Q: What does LAK give for ordered Hf0.5Ti0.5SeTe (P3m1, No. 156) (remark: doubtful)?
A: The electronic DOS in a window of about ±0.4 eV centered on the Fermi energy is 0.219 states/eV per atom.

Q: What does PET-OMat-S (machine-learned potential) give for Al substituting for Ge (next to 4 Sn) in SnGe2 (P3m1) (1 in 16)?
A: The substitution energy E_sub is 0.4 eV.

Task: estimate the DFT (PBE) result for Rh(311) (4.6-Å-thick slab).
Answer: electronic DOS in a window of about ±0.2 eV centered on the Fermi energy 1.978 states/eV per atom

Task: estimate the HSE06 hybrid DFT result for MgSnO2 (Cm, No. 8).
Answer: theoretical maximum gap around the Fermi energy 2.562 eV and theoretical E_gap (HOMO-LUMO) 2.562 eV